First-principles data

crystal & system & theory & remark & result \\
\hline
the reaction CH3OH* → CH3O* + H* on Ru(10-15) precovered with 1.2 chd per nm² & 1.69 nm² cell, chd: 1,3-cyclohexadiene & rev-vdW-DF2 & not checked against measurements & reaction energy (each species adsorbed separately) -0.90 eV \\
reaction CH3CH2C* → CH3CHC* + H* on Al-terminated D023-ZrAl3(110) & - & optB88-vdW//rev-vdW-DF2 & not checked against measurements & reaction energy (each species adsorbed separately) 0.05 eV \\
decomposition of the HF adsorbate to F and H adatoms on aluminum-terminated Ni2Al3(10-11) & - & RPBE//rev-vdW-DF2 & not checked against measurements & reaction energy (each species adsorbed separately) -2.09 eV \\
dissociation of adsorbed CCHCHCC into adsorbed CHCHC and C2 on Al/Cu-terminated η2-CuAl(001) (axis setting b < c < a) & - & rev-vdW-DF2 & not checked against measurements & reaction energy (each species adsorbed separately) 1.23 eV \\
the reaction N2H4* → 2 NH2* on Mo(321) precovered with 1.2 PhEt per nm² & 1.67 nm² cell, PhEt: ethylbenzene & optB88-vdW//rev-vdW-DF2 & not checked against measurements & reaction energy (each species adsorbed separately) -3.57 eV \\
amorphous SnO2 & reaction Sn-O + HBr → Sn-Br + H-O of one molecule with one Sn-O bond, mean over 3 typical bonds & r2SCAN on r2SCAN+rVV10 geometries & the same calculation in r2SCAN+rVV10 missed its lab check on reaction energies; a learned potential made the glass; the search is unsure in glasses with a metal; many such bonds gave no path; at some sites it includes a lasting rearrangement of the glass & reaction energy (from the free gas and the empty glass, negative if favourable) 2.74 eV \\
CF3C(O)O(a) → CF2C(O)O(a) + F(a) on the Ir(100) facet & - & RPBE//rev-vdW-DF2 & not checked against measurements & reaction energy (each species adsorbed separately) 0.62 eV \\
elementary step CHCHCCHCHCHCCH* + O* → CHCHCCHCHCHCC* + OH* on Rh(100) & - & optB88-vdW//rev-vdW-DF2 & not checked against measurements & reaction energy (each species adsorbed separately) 0.21 eV \\
Si28B6P4O75 glass (a borophosphosilicate with Si, B and P in the atomic proportions 14:3:2) & reaction B-O + H2S → B-SH + H-O of one molecule with one B-O bond, local environment of one typical 1.36 Å bond: 3 O around the attacked B, 1 B and 1 Si around the departing O, with a 137° bond angle at the latter & r2SCAN on r2SCAN+rVV10 geometries & the same calculation in r2SCAN+rVV10 missed its lab check on reaction energies; the glass is a bond-switching model; the attacked bond doesn't fully break & reaction energy (from the free gas and the empty glass, negative if favourable) 1.25 eV \\
CCHC(O)O* → CHC* + CO2* on Pt(111) & - & rev-vdW-DF2 & not checked against measurements & reaction energy (each species adsorbed separately) 0.20 eV \\
dissociation of adsorbed SiH2I2 into SiH2I* and I* on Si-terminated MoSi2(112) (tetragonal phase) bearing 2.4 (CH3)3CN per nm² & supercell area of 1.65 nm² & optB88-vdW//rev-vdW-DF2 & not checked against measurements & reaction energy (each species adsorbed separately) -1.03 eV \\
SiCl2OCH3(ads) → CH3O(ads) + SiCl2(ads) on ZrSi2(021) (Si termination, axis order c < a < b) & - & rev-vdW-DF2 & not checked against measurements & reaction energy (each species adsorbed separately) -0.18 eV \\